r²SCAN+rVV10 on r²SCAN geometries predicts that the recoil ejection of I from the surface of Si(100)-(2×1), with one H on each dimer atom, then modified (H replaced by I: 3.4 per nm²) (kick along the outward normal to the I atom, which has 1 I-Si bond to the surface and is outermost, 1.18 nm² cell at 0 K) (remark: the same calculation in r2SCAN missed its lab check on differences between elements' cohesive energies) has an unrelaxed binding energy of I (cost of removal as a neutral atom, all atoms fixed) of 3.25 eV.

r²SCAN+rVV10 on r²SCAN geometries predicts that the recoil ejection of O from the surface of fluorinated monoclinic HfO2(-111), with 18.3 F per nm² (kick along the outward normal to the O atom, which has 4 O-Hf bonds to the surface and lies 2.94 Å below the highest atom, 1.31 nm² cell at 0 K) (remark: not checked against measurements) has an unrelaxed binding energy of O (cost of removal as a neutral atom, all atoms fixed) of 9.76 eV.